First-principles data

- Ru(0001) (clean surface), reaction Co(iPr-amd)2 → C16H33CoN4* + H* (by C-H scission; Co(iPr-amd)2 = bis(N,N'-diisopropylacetamidinato)cobalt), cell footprint 1.57 nm²: r2SCAN+rVV10 transition-state Bader charge of the reacting Ru atom 0.08 e, transition-state Bader charge of the reacting C atom -0.16 e, transition-state Bader charge of the reacting H atom -0.04 e